With rev-vdW-DF2, we obtain for the band of the Si-O stretch of OH bonded to Si (mixed with the motion of the slab's own bonds; bend of OH bonded to Si; the higher in wavenumber of 2 such; 3 modes per cell) at the reacting site after the step La-O-H* + HfCl4 → La-O-HfCl3* + HCl (earlier: LaCp3 binds at O-H and loses Cp as CpH, then H2O replaces the grafted group's Cp with OH, releasing CpH (twice)) on α-cristobalite SiO2(101) with a single-silanol density of 4.9 nm⁻² (1.6 nm² surface cell) (remark: the product may have lower forms) a mean bond distance of the stretching bonds of 1.636 Å.
Calculations on the band of the Ga-O stretch of OH bonded to Ga and In (2 modes per cell) at the reacting site after the step O-GaMe2* + H2O → O-GaMe(OH)* + CH4 (earlier: GaMe3 binds at O-H and loses Me as CH4) on a-InGaZnO4 terminated by OH at an areal density of 6.9 nm⁻² (1.2 nm² surface cell) with r²SCAN+rVV10 (remark: one small patch, and a learned potential made the glass; the product may have lower forms) yield a mean bond distance of the stretching bonds of 1.908 Å, a bond-projected interatomic force constant in Cartesian coordinates of 9.5 eV/Å² and an assigned motion's contribution to the vibrational band of 42 %.
With r²SCAN+rVV10, we obtain for the band of the Si-H stretch of SiH bonded to three Si (one mode per cell) at the reacting site after the step Si2H6(g) → SiH3* + SiH3* (at two bonded surface atoms (bare Si and bare Ge)) on otherwise H-covered Si(110) (1.3 nm² cell) (remark: the product may have lower forms) a mean bond distance of the stretching bonds of 1.491 Å and a bond-projected interatomic force constant in Cartesian coordinates of 16.1 eV/Å².
Calculations on the band of the antisymmetric Ru-C stretch of CH bonded to two C and Ru (the lower in wavenumber of 2 such; one mode per cell) at the reacting site after the step Ru(EtCp)2 → C14H17Ru* + H* (Ru(EtCp)2 dissociates at a C-H bond of an ethyl's CH3) on adsorbate-free Ir(111) (1.0 nm² surface cell) with PBEsol (remark: the product may have lower forms) yield a mean bond distance of the stretching bonds of 2.164 Å.
Calculations on the band of the C-O stretch of CO bonded to Mo (the lower in wavenumber of 2 such; 4 modes per cell) at the reacting site after the step Mo(CO)6 → Mo(CO)5* + CO* on adsorbate-free Cu(111) (0.9 nm² surface cell) with r²SCAN+rVV10 (remark: the product may have lower forms) yield a mean bond distance of the stretching bonds of 1.152 Å and a bond-projected interatomic force constant in Cartesian coordinates of 97.3 eV/Å².
Calculations on the band of the Hf-O stretch of O bonded to two Ga and Hf (mixed with the Ga-O stretch of O bonded to two Ga and Hf; skeletal bend at Ga bonded to five O; one mode per cell) at the reacting site after the step HfCl4 → HfCl3* + Cl* on clean (010) surface of the β polymorph of Ga2O3 (1.4 nm² surface cell) with PBEsol (remark: other bonds also changed, which the equation doesn't show; the product may have lower forms) yield a mean bond distance of the stretching bonds of 2.017 Å.
Calculations on the band of the antisymmetric N-C stretch of CH3 bonded to N (one mode per cell) at the reacting site after the step SiMe3(NMe2) → SiMe3* + NMe2* on adsorbate-free GaN(10-10) (1.0 nm² surface cell) with PBEsol (remark: the product may have lower forms) yield a mean bond distance of the stretching bonds of 1.442 Å.
With PBEsol, we obtain for the band of the N-C stretch of CH3 bonded to N (mixed with the C-C stretch of CH3 bonded to C; the 3rd highest in wavenumber of 3 such; 2 modes per cell) at the reacting site after the step N-H* + Hf(NEtMe)4 → N-Hf(NEtMe)3* + HNEtMe on AlN(10-10) fully covered with Al–NH2 and N–H groups (one adsorbate per top-layer Al or N) (0.9 nm² surface cell) (remark: the product may have lower forms) a mean bond distance of the stretching bonds of 1.454 Å.
With r²SCAN+rVV10, we obtain for the band of the antisymmetric N-H stretch of NH2 bonded to Si (the higher in wavenumber of 2 such; one mode per cell) at the reacting site after the step N-H* + SiMe3(NMe2) → N-SiMe3* + HNMe2 on amorphous Si3N4 at surface coverages of 4.3 nm⁻² for NH2 and 4.3 nm⁻² for NH (1.2 nm² surface cell) (remark: one small patch, and a learned potential made the glass; the product may have lower forms) a mean bond distance of the stretching bonds of 1.012 Å and a bond-projected interatomic force constant in Cartesian coordinates of 41.7 eV/Å².
With rev-vdW-DF2, we obtain for the band of the symmetric Mo-N stretch of N bonded to two C and two Mo (mixed with the motion of the slab's own bonds; one mode per cell) at the reacting site after the step SiMe3(NMe2) → SiMe3* + NMe2* on adsorbate-free Mo(110) (1.1 nm² surface cell) (remark: the product may have lower forms) a mean bond distance of the stretching bonds of 2.217 Å.
With r²SCAN+rVV10, we obtain for the band of the O-H stretch of hydrogen-bonded OH bonded to two Hf (the lower in wavenumber of 2 such; one mode per cell) at the reacting site after the step N-H* + MoO2Cl2 → N-MoO2Cl* + HCl on aminated m-HfO2(001) carrying 3.8 μ2-NH2 and 3.8 μ2-OH per nm² (1.1 nm² surface cell) (remark: the product may have lower forms) a mean bond distance of the stretching bonds of 1.010 Å, a bond-projected interatomic force constant in Cartesian coordinates of 28.6 eV/Å² and a HB length (H...O) of 1.61 Å.
Calculations on the band of the C-O stretch of CO bonded to Mo (the highest in wavenumber of 3 such; one mode per cell) at the reacting site after the step Mo(CO)6 → Mo(CO)5* + CO* on adsorbate-free W(110) (1.1 nm² surface cell) with PBEsol (remark: the product may have lower forms) yield a mean bond distance of the stretching bonds of 1.151 Å.
Calculations on the band of the O-C stretch of CH3 bonded to O (one mode per cell) at the reacting site before the step OMe* + H* → MeOH (earlier: MeOH dissociates at a bond to H) on adsorbate-free Rh(111) (1.0 nm² surface cell) with r²SCAN+rVV10 yield a mean bond distance of the stretching bonds of 1.427 Å and a bond-projected interatomic force constant in Cartesian coordinates of 17.6 eV/Å².
Calculations on the band of the symmetric Ru-N stretch of NH2 bonded to two Ru (2 modes per cell) at the reacting site after the step N2H4 → NH2* + NH2* (N2H4 dissociates at its N-N bond) on adsorbate-free Ru(0001) (1.0 nm² surface cell) with rev-vdW-DF2 (remark: the product may have lower forms) yield a mean bond distance of the stretching bonds of 2.116 Å.
Calculations on the band of the antisymmetric N-C stretch of CH3 bonded to N (one mode per cell) at the reacting site after the step Ge-H* + SiMe3(NMe2) → Ge-NMe2* + SiHMe3 on H/Ge(100)-(2×1) at 1 ML coverage (one H on each dimerized Ge) (1.3 nm² surface cell) with PBEsol (remark: the product may have lower forms) yield a mean bond distance of the stretching bonds of 1.447 Å.